{"formula": "α-cristobalite SiO2(101) terminated by 4.9 non-geminal single silanol groups per nm²", "case": "reaction O-Hf(NEt2)3* + H → O-Hf(NEt2)2* + HNEt2 (ligand's removal by a hydrogen atom; following O-H* + Hf(NEt2)4 → O-Hf(NEt2)3* + HNEt2; the grafted Hf is bonded to one O and one OH of the surface), periodic surface cell, 1.63 nm²", "xc": "ωB97M-V//r²SCAN+rVV10", "remark": "not checked against measurements", "E(separated products) − E(separated reactants) [eV]": 0.22, "reaction energy from separated reactants to adsorbed products, before desorption [eV]": -0.47, "ΔE_des of the gaseous product [eV]": 0.69}
{"formula": "the reaction Rh(EtCp)(chd)* + H* → Rh(chd)* + EtCpH* on Rh(100)", "case": "EtCpH: 1-ethylcyclopentadiene, chd: 1,3-cyclohexadiene", "xc": "rev-vdW-DF2", "remark": "this method puts whole depositions too far uphill", "Δ_rE for separately adsorbed species [eV]": -2.09}
{"formula": "CHCHC(ads) → CHC(ads) + CH(ads) on Al-terminated ZrAl3-type ZrAl3(110)", "xc": "rev-vdW-DF2", "remark": "not checked against measurements", "Δ_rE for separately adsorbed species [eV]": 0.54}
{"formula": "α-AlF3(01-12) at its fivefold site", "case": "ligand transfer F* + SOCl2 → Cl* + SOFCl, which hands Cl to a top Al atom (originally bonded to 5 F), 1.92 nm² cell", "xc": "RPBE//r²SCAN+rVV10", "remark": "not checked against measurements; the ligand ends on another atom", "energy of reaction between the separated reactants and the separated products [eV]": 0.43, "energy change on desorption of the gaseous product [eV]": -0.51}
{"formula": "reaction MoCp2Cl2* + H* → MoCpCl2* + CpH* on Mo(110)", "xc": "r²SCAN+rVV10//rev-vdW-DF2", "remark": "this method puts whole depositions too far uphill", "Δ_rE for separately adsorbed species [eV]": -2.43}
{"formula": "reaction cyclo[CCHCHCHCH]* → cyclo[CCCHCHCH]* + H* on Si/Ti-terminated C54-TiSi2(131) (axes a < b < c)", "xc": "RPBE//rev-vdW-DF2", "remark": "not checked against measurements", "Δ_rE for separately adsorbed species [eV]": 0.23}
{"formula": "Ti(CH3)Cl* → Ti(CH3)* + Cl* on the Al-terminated Al3Ti(110) surface with 5.7 Al(CH3)/nm² preadsorbed", "case": "cell cross-section 1.4 nm^2", "xc": "r²SCAN+rVV10//rev-vdW-DF2", "remark": "this method puts whole depositions too far uphill; an adsorbed state may be short-lived; the layer has a lower arrangement that the search missed; the search may have missed a lower arrangement of the layer", "Δ_rE for separately adsorbed species [eV]": 0.40}
{"formula": "bromine loss from adsorbed MoO2Br2 (MoO2Br2* → MoO2Br* + Br*) on the Mo/Si-terminated (110) slab of tetragonal MoSi2", "xc": "RPBE//rev-vdW-DF2", "remark": "this method puts whole depositions too far uphill", "Δ_rE for separately adsorbed species [eV]": -0.06}
{"formula": "ZnSnO3 in the amorphous state", "case": "reaction Sn-O + H2O → Sn-OH + H-O of one molecule with one Sn-O bond, at one 2.15 Å bond between the attacked Sn (bonded to 6 O) and the leaving O (bonded to 2 Sn and 1 Zn, at 102° and 103° to the bond), selected for its low transition state", "xc": "rev-vdW-DF2 on r²SCAN+rVV10 geometries", "remark": "the same calculation in r2SCAN+rVV10 missed its lab check on reaction energies; a learned potential made the glass; other bonds change too; the search is unsure in glasses with a metal; the attacked bond doesn't fully break", "net reaction energy E_rxn (reference: molecule in vacuum and empty glass matrix, negative values favorable) [eV]": 0.19}
{"formula": "bond scission in MoOCl3* yielding MoOCl2* + Cl* on Si-terminated Mo3Si(110) after adsorption of an additional 17.7 Si atoms nm⁻²", "case": "cell cross-section 1.35 nm^2", "xc": "r²SCAN+rVV10//rev-vdW-DF2", "remark": "this method puts whole depositions too far uphill; the surface itself rearranges; an adsorbed state may be short-lived; the search may have missed a lower arrangement of the layer", "Δ_rE for separately adsorbed species [eV]": -0.72}
{"formula": "the reaction AlH(CH3)2Cl* + RuCl(CO)3* → Al(CH3)2Cl* + RuHCl(CO)3* on Al/Ru-terminated RuAl(110)", "xc": "r²SCAN+rVV10//rev-vdW-DF2", "remark": "this method puts whole depositions too far uphill; the slab's lower magnetic state isn't used", "Δ_rE for separately adsorbed species [eV]": 0.08}
{"formula": "the reaction Si3H8* → SiH3SiH2SiH2* + H* on Si-terminated NbSi2(10-12) precovered with 6.5 Br per nm²", "case": "1.53 nm² cell", "xc": "optB88-vdW//rev-vdW-DF2", "remark": "not checked against measurements; the surface itself rearranges; an adsorbed state may be short-lived", "Δ_rE for separately adsorbed species [eV]": 0.01}
{"formula": "NH2/NH-terminated a-Si3N4 (4.3 NH2 nm⁻², 4.3 NH nm⁻²)", "case": "etch step (*N)2(*NH)Si(NH2) + HF(g) → (*N)(*NH)SiF(NH2) + *NH (HF breaking the Si-N back bond (to *N), with a neighbouring group of the surface as the proton's relay), at the Si atom initially coordinated to four N atoms at 1.71, 1.71, 1.81 and 1.85 Å, breaking the 1.85 Å bond, 1.16 nm² supercell", "xc": "RPBE//r²SCAN+rVV10", "remark": "not checked against measurements; its edge-sharing tetrahedra may be unusually reactive; one patch of a glass that a learned potential made; one site of one small amorphous model; the surface is metastable, as it has a lower form", "energy of reaction (infinitely separated reactants to product) [eV]": -1.73}
{"formula": "SrO termination of the clean tetragonal SrTiO3(001) surface", "case": "etch step ClF3(g) → ClF2 (on 3 Sr) + F (on 2 Sr) (ClF3 breaking its Cl-F bond), 1.21 nm^2 surface supercell", "xc": "RPBE//r²SCAN+rVV10", "remark": "not checked against measurements", "product energy with respect to the separated reactants [eV]": -3.39}
{"formula": "Ge(100)(2×1) with two H atoms per dimer (one on each Ge)", "case": "etch step F2(g) → F (on a further Ge) + F (on the site's own Ge), with none of the surface's bonds parted, though Ge-Ge is stretched to 3.0 Å (the first reaction of F2 near the Ge-Ge back bond of (*Ge)2(*GeH)GeH), supercell cross-section 1.28 nm²", "xc": "rev-vdW-DF2//r²SCAN+rVV10", "remark": "not checked against measurements", "energy of reaction (infinitely separated reactants to product) [eV]": -4.47}
{"formula": "reaction Si2H6* → 2 SiH3* on Ni/Si-terminated NiSi(111) precovered with 1.9 dmap per nm²", "case": "1.54 nm² cell, dmap: 1-dimethylamino-2-propoxide", "xc": "optB88-vdW//rev-vdW-DF2", "remark": "not checked against measurements; an adsorbed state may be short-lived; the layer has a lower arrangement that the search missed", "Δ_rE for separately adsorbed species [eV]": -1.54}
{"formula": "GaN(10-10), with one NH2 on each top Ga and one H on each top N", "case": "etch step *NH + HI(g) → I (held as an anion, near the surface but with no covalent bond to it) + *NH-H (HI splitting its H-I bond), 0.99 nm² cell", "xc": "rev-vdW-DF2//r²SCAN+rVV10", "remark": "not checked against measurements; other bonds change too", "energy of reaction (infinitely separated reactants to product) [eV]": -1.69}
{"formula": "dissociation step AlH(N(CH3)2)(ad) → AlH(ad) + N(CH3)2(ad) on the Al-terminated Ni2Al3(10-11) slab", "xc": "r²SCAN+rVV10//rev-vdW-DF2", "remark": "this method puts whole depositions too far uphill", "Δ_rE for separately adsorbed species [eV]": -0.19}
{"formula": "the reaction Si3H8* → SiH3SiHSiH3* + H* on Ni-terminated δ-Ni2Si(100) (axes b < a < c) precovered with 2.9 CH2CHCH2 per nm²", "case": "1.05 nm² cell", "xc": "r²SCAN+rVV10//rev-vdW-DF2", "remark": "not checked against measurements; the layer rearranges into a higher form than its reference, and a lower one may exist; an adsorbate has partly split; it may split as it lands; an adsorbed state may be short-lived", "Δ_rE for separately adsorbed species [eV]": -0.15}
{"formula": "the reaction SiH3Cl* → SiH2Cl* + H* on Si-terminated CoSi2(111) precovered with 1.3 iPr-amd per nm²", "case": "1.49 nm² cell, iPr-amd: N,N'-diisopropylacetamidinate", "xc": "RPBE//rev-vdW-DF2", "remark": "not checked against measurements", "Δ_rE for separately adsorbed species [eV]": -0.32}
{"formula": "Ta(110) bearing 0.8 terrace Br per nm²", "case": "etch step *TaBr3 + *Br → TaBr4(g) (the Ta is an adatom, and takes Br from the terrace), 1.23 nm^2 surface supercell", "xc": "rev-vdW-DF2//r²SCAN+rVV10", "remark": "not checked against measurements; the open-shell product is less sure", "ΔE_rxn (to separated products) [eV]": 5.77, "desorption energy of the gaseous product from its lowest adsorbed form found [eV]": 5.30}
{"formula": "reaction Sc(MeCp)3* + H* → Sc(MeCp)2* + MeCpH* on Sc/Si-terminated ScSi(010) (axes c < a < b)", "case": "MeCpH: 1-methylcyclopentadiene", "xc": "r²SCAN+rVV10//rev-vdW-DF2", "remark": "this method puts whole depositions too far uphill; an adsorbed state has a lower form, perhaps behind a barrier", "Δ_rE for separately adsorbed species [eV]": -0.29}
{"formula": "the reaction TaH3(cyclo[CCHCHCHCH])(Cp)* → TaH3(Cp)* + cyclo[CCHCHCHCH]* on N-terminated ε-TaN(10-11)", "xc": "rev-vdW-DF2", "remark": "this method puts whole depositions too far uphill; an adsorbate's ring lies on the surface, and has nearly left its metal", "Δ_rE for separately adsorbed species [eV]": -0.27}
{"formula": "reaction Ir(C2H4)2(acac)* → Ir(C2H4)(acac)* + C2H4* on Ir(100)", "case": "acac: acetylacetonate", "xc": "r²SCAN+rVV10//rev-vdW-DF2", "remark": "this method puts whole depositions too far uphill", "Δ_rE for separately adsorbed species [eV]": -1.31}